Calculated properties

With DD-PBE0 on HSE06 geometries, we obtain for the Sn-vacancy pair (Sn(Ga)–V(Ga)) in ZB gallium(III) arsenide (charge -1, spin 1/2, about C1 symmetry, nucleus: As with 4 Ga at 2.45 to 2.48 Å, 4.09 Å from the atom with the most spin) (remark: probably depends on the cell's size; sensitive to the k-mesh) a ⁷⁵As NQCC of 11.6 MHz and a Voronoi spin population of the atom of 0.043 electrons.